Calculated properties

crystal	system	theory	remark	result
hydroxyl-terminated monoclinic HfO2(-111) with 2.3 terminal and 2.3 bridged OH per nm²	band of the Hf-O stretch of OH bonded to two Hf (mixed with the bend of OH bonded to two Hf; antisymmetric Hf-O stretch of O bonded to four Hf; the lower in wavenumber of 2 such; one mode per cell) at the reacting site before the step O-H* + O-Hf(OH)3* → (O)2Hf(OH)2* + H2O (earlier: HfCl4 binds at O-H and loses Cl as HCl, then H2O replaces the grafted group's Cl with OH, releasing HCl (three times)), cell area 1.3 nm²	r2SCAN+rVV10	such values missed their lab check in r2SCAN+rVV10; less sure, as it couples to atoms that were held	harmonic wavenumber 471 cm-1; harmonic wavenumber with D in place of H 442 cm-1
reaction (MeCp)* → cyclo[C(CH2)CHCHCHCH]* + H* on Hf/N-terminated HfN(100)	-	optB88-vdW//rev-vdW-DF2	not checked against measurements	reaction energy (each species adsorbed separately) -0.49 eV
the reaction SiH4* → SiH3* + H* on Si-terminated NbSi2(10-12) precovered with 5.2 I per nm²	1.53 nm² cell	r2SCAN+rVV10//rev-vdW-DF2	the same calculation in rev-vdW-DF2 missed its lab check on clean surfaces' barriers; the layer rearranges into a higher form than its reference, and a lower one may exist; the surface itself rearranges	activation barrier from the adsorbed reactant 0.23 eV
O vacancy near the interface of amorphous HfO2 on one-layer WS2	3-coordinate site (bonded to Hf) in a-HfO2, 2.2 Å away from interface 2, electron chemical potential at the single-layer WS2 VBM, O2 molecules as reservoir	r2SCAN+rVV10	one site in one model; a lower structure may be missing; not checked against measurements	formation energy (charge +2) 0.94 eV